Q: What does optB88-vdW//rev-vdW-DF2 give for BHBr on Mo(110) (remark: the same calculation in rev-vdW-DF2 missed its lab check)?
A: The formation energy relative to BH₃(g), HBr(g) and H₂(g) is -2.98 eV.

Task: estimate the rev-vdW-DF2 result for Ta((CH3)3CN)(HN(CH3)2)(N(CH3)2)N adsorbed on N-terminated ε-TaN(10-11) (remark: this method missed its lab check).
Answer: formation energy w.r.t. Ta(s) + CH₄(g) + NH₃(g) + H₂(g) 1.09 eV

Task: estimate the HSE06 result for F interstitial in an amorphous Ga-Zn mixed oxide (Ga:Zn = 2:1 by moles of metal) (fluoride site at q = -1, bond lengths F–Ga 1.83 Å and F–Zn 2.28 Å, EF at the CBM, referenced to ½F₂) (remark: a learned potential made the glass; not checked against measurements; one site in one model).
Answer: ΔEf (charge -1) -3.78 eV

Q: What does RPBE//rev-vdW-DF2 give for CCHCHC(C)CHC on Ru(0001) (remark: the same calculation in rev-vdW-DF2 missed its lab check)?
A: The reaction energy of formation from gaseous CH₄ and gaseous H₂ is 9.08 eV.

Task: estimate the HISS result for interstitial H near the Al₂O₃/Si(001) interface (6.4 Å into the amorphous Al2O3 from interface 2, the lower (001) face of Si against Al2O3, bonded to 1 O at charge +1, bonded to 2 Al at charge -1, Fermi level at the VBM of Si, against H2 molecules) (remark: one site in one model; not checked against measurements).
Answer: ΔEf, charge state +1 -0.55 eV and ΔEf, charge state -1 1.72 eV

Q: What does optB88-vdW//rev-vdW-DF2 give for CH₂CH* on Si-terminated C54-TiSi₂(111) (remark: the same calculation in rev-vdW-DF2 missed its lab check)?
A: The reaction energy of formation from gaseous CH₄ and gaseous H₂ is 1.77 eV.

Q: What does RPBE//rev-vdW-DF2 give for Ti(CH₃)(NH)Cl₃ adsorbed on the N/Ti termination of TiN(100) (remark: the same calculation in rev-vdW-DF2 missed its lab check)?
A: The reaction energy of formation from solid titanium and the gases CH₄, HCl, NH₃ and H₂ is -4.19 eV.

Task: estimate the optB88-vdW//rev-vdW-DF2 result for c-CH(O)CH₂CHCHCHCHCH₂CH/Cu(111) (remark: the same calculation in rev-vdW-DF2 missed its lab check).
Answer: formation energy relative to H₂O(g), CH₄(g) and H₂(g) 9.11 eV

Task: estimate the HISS result for an O vacancy near the (0001)-oriented 4H-SiC/Al₂O₃ interface (3.1 Å into the amorphous Al2O3 from interface 2, the C face, (000-1), of 4H-SiC against Al2O3, at a site bonded to 3 Al, Fermi level at the VBM of 4H-SiC, against O2 molecules) (remark: one site in one model; a nearby site is lower; a lower state of another sort isn't counted; not checked against measurements).
Answer: ΔEf, charge state 0 5.95 eV

Task: estimate the rev-vdW-DF2 result for the CH₃CCH₂/NiSi(111) adsorption system (Ni/Si-terminated, precovered with 13.0 Si atoms nm⁻²) (simulation cell of 1.16 nm² in the surface plane) (remark: this method missed its lab check on clean surfaces).
Answer: reaction energy of formation from gaseous CH₄ and gaseous H₂ 1.56 eV and ΔΔE_ads vs. clean surface (positive = weaker binding) 0.20 eV

Task: estimate the HSE06 (relaxed in HSE06) result for F on O's site in amorphous In-Zn oxide (In:Zn = 5:1) (at an O site originally bonded to Zn at 1.93 Å, In at 2.10 Å, In at 2.14 Å, Fermi level at the conduction band minimum, against ½F2 and ½O2) (remark: a learned potential made the glass; not checked against measurements; one site in one model).
Answer: ΔEf (charge +1) -2.05 eV

Task: estimate the r²SCAN result for interstitial O₂ in amorphous In-Ga-O (In:Ga = 1:1) (at the edge of a void, where it stays an S = 1 O₂ molecule at net charge 0, neither O attached to a metal, electron chemical potential at the CBM, O₂ gas reservoir) (remark: a learned potential made the glass; not checked against measurements, and a related check on crystals missed; without dispersion; one site in one model).
Answer: ΔEf (charge 0) 0.42 eV, ΔEf (charge -1) 0.01 eV and ΔEf (charge -2) -0.24 eV

Task: estimate the HISS result for an interstitial O2 molecule in amorphous In-Ga-Zn oxide (In:Ga:Zn = 2:1:2) (at a site beside a void where it rests at charge 0 as a triplet O2 molecule, with O bonded to Zn at 2.45 Å, and O bonded to no metal, Fermi level at the conduction band minimum, against O2 gas) (remark: a learned potential made the glass; not checked against measurements, and a related check on crystals missed; without dispersion; one site in one model).
Answer: ΔEf (charge -1) 0.35 eV and ΔEf (charge -2) -0.30 eV

Q: What does HISS give for one extra H2O molecule (intact or dissociated into two OH groups) in amorphous In-Ga-Zn-O (In:Ga:Zn = 1:1:2) (at a site beside a void where it rests at charge 0 as two hydroxyls, with O bonded to Ga at 1.89 Å, Zn at 2.05 Å, and O bonded to Ga at 1.91 Å, In at 2.11 Å, Fermi level at the conduction band minimum, against water vapour) (remark: a learned potential made the glass; not checked against measurements, and a related check on crystals missed; without dispersion; one site in one model)?
A: The ΔEf (charge 0) is -1.36 eV.

Task: estimate the RPBE//rev-vdW-DF2 result for atomic Al adsorbed on Al-terminated θ-CuAl2(001) precovered with 10.9 O per nm² (simulation cell of 1.46 nm² in the surface plane) (remark: the same calculation in rev-vdW-DF2 missed its lab check on clean surfaces; the surface itself rearranges; the layer has a lower arrangement that the search missed; may include a further rebuilding of the surface).
Answer: E_f vs. bulk Al -0.60 eV and ΔΔE_ads vs. clean surface (positive = weaker binding) -0.64 eV

Q: What does RPBE//rev-vdW-DF2 give for the adsorbate cyclo[CCHCHCHCH] on a RhAl(110) slab with Al and Rh both in the terminating layer (remark: the same calculation in rev-vdW-DF2 missed its lab check)?
A: The reaction energy of formation from gaseous CH₄ and gaseous H₂ is 7.43 eV.